Computed values

| Formula | Space group | Case | Method | Remark | Transverse strain perpendicular to the loading direction and to [2-1-10] at 13.8% tensile strain [%] | Transverse strain perpendicular to the loading direction and to [2-1-10] at 15% tensile strain [%] |
|---|---|---|---|---|---|---|
| AlN | P6_3mc | periodically ordered alloy containing 1 Si_Al per 8 Al lattice sites, wurtzite structure, neutral Al7SiN8 cell of symmetry P3m1, in tension along [0001], other stresses relaxed | r²SCAN | run without spin, though a magnetic state lies lower at the highest stress | -1.8 | -1.8 |